DFT results

| Compound | Case | Functional | Remark | ¹⁷O C_Q [MHz] |
|---|---|---|---|---|
| amorphous InGaZnO4 | O atom (bonded to 1 In, 1 Ga and 1 Zn; 3.41 Å from the defect) at interstitial H (charge -1; as H on metal; nearest metals Ga at 1.6 Å, Zn at 2.9 Å, Ga at 3.2 Å, In at 3.2 Å and Ga at 3.3 Å) | HSE06 on r2SCAN geometries | such values missed their lab check; a learned potential made the glass; usually not the lowest form at this charge | 5.41 |